Computed values

Crystal	Symmetry	System	Method	Calculated band gap [eV]	expt.
Pb5SSeTe3	I4mm	-	HSE06	0.91	-
SnZn₃Te₄	P4/mmm, no. 123	at 4 GPa	PBEsol	0.00	-
TiRuCN	R3m	-	PBEsol	0.00	-
SnO2	Fd-3m	at 1.5 GPa	revPBE	1.46	SnO2 (rutile, P42/mnm) at ambient pressure: band gap = 3.5 eV